| compound | system | functional | remark | ground-state spin multiplicity |
|---|---|---|---|---|
| gaseous RhHBrCl3 | - | ωB97M-V//ωB97X-D3(BJ) | a species has a lower, rearranged form | 3 |
| gaseous Cr(C6H6)(CO)3⁺ | cation of: (benzene)tricarbonylchromium | ωB97M-V//ωB97X-D3(BJ) | - | 2 |